SevenNet-l3i5 (machine-learned potential) predicts that Ge7C in P-43m (+3% biaxial strain in the (001) plane) has an energy relative to the unstrained cell of 8.083 meV/atom and a mean in-plane stress, positive in tension of 2.062 GPa.

DFT (PBE) predicts that Ga3AlSb4 in P3m1 (+2.25% shear strain between [1-100] and [11-20]) has an energy relative to the unstrained cell of 1.180 meV/atom and a shear stress of 0.611 GPa.